## monoclinic ZrO₂, Ca–Si complex (Ca(Zr)–Si(Zr)), charge -1, spin 1/2, about C1 symmetry, nucleus: Zr with 7 O at 2.07 to 2.28 Å, 2.18 Å from the atom with the most spin
PBEsol on HSE06 geometries results
remark: this charge is never the stable one; the isotropic part lacks core polarization
axial ⁹¹Zr hyperfine coupling b (A∥ = a + 2b): -2.01 MHz